Compound & Symmetry & Case & Functional & Remark & Result \\
\hline
Ta$_2$PdS$_6$ & C2/m & 2D sheet, 1-layer-thick film & DFT-PBE & doubtful: the k-mesh, or the interpolation on it, may be too coarse & electronic density of states near the Fermi level (within about 0.2 eV) 0.151 states/eV per atom \\
manganese diboride & P6/mmm & neutral N$_{i}$ defect, 24-atom host supercell & DFT-PBEsol & - & largest displacement magnitude among host-lattice atoms 0.254 angstrom \\
phenacite-type germanium nitride (0001) surface & - & 6.2-Å-thick slab & DFT (LDA) & - & computed E$_g$ (direct) 0.976 eV \\
ordered Cd$_{0.5}$Zn$_{0.5}$Se$_{0.5}$Te$_{0.5}$ (11-20) surface & R3m & 4.4-Å-thick slab & HSE06@PBE & - & ionization potential 6.15 eV \\
yttrium niobate (100) surface & P2$_1$ & 15.6-Å-thick slab & DFT-PBE & - & mean distance to the closest neighbouring atom 1.995 angstrom; slab thickness between the outermost nuclei 14.86 angstrom; minimum atomic pair distance r$_{min}$ 1.812 angstrom \\
Nb$_2$Mo$_3$ & - & (100) surface slab, ~13 Å thick ({211} of the parent cubic lattice) & DFT-r2SCAN & - & electronic density of states near the Fermi level (within about 0.2 eV) 0.717 states/eV per atom \\
tetragonal bismuth oxychloride & P4/nmm & 2D sheet, 1-layer-thick film & PBE+D3(BJ) & - & ionization potential 7.45 eV \\
In$_2$GeCl$_3$I$_3$ & R3m & - & DFT (LDA) & - & mean atomic volume 29.4 Å³ per atom \\
titanium monohydride & Fm-3m & neutral H$_{i}$ defect, H-rich limit, 54-atom supercell & PET-OMat-S (machine-learned potential) & - & E$_f$ -0.22 eV \\
YSc$_3$InN$_5$ & I4mm & - & PET-OMat-S+D3(BJ) (machine-learned potential) & - & formation energy per atom -1.58 eV per atom \\
Ni$_2$InSb (100) surface & Pmn2$_1$ & 7.6-Å-thick slab & DFT-PBE & - & surface energy 1.01 J m⁻² \\
ordered Ba$_{0.25}$Ca$_{0.75}$ZrO$_3$ & P-42m & - & DFT-r2SCAN & doubtful: the cell and its end members may not have kept one structure & ΔE$_{mix}$ vs. I4/mcm BaZrO$_3$ and I4/mcm CaZrO$_3$ 15.75 meV/atom \\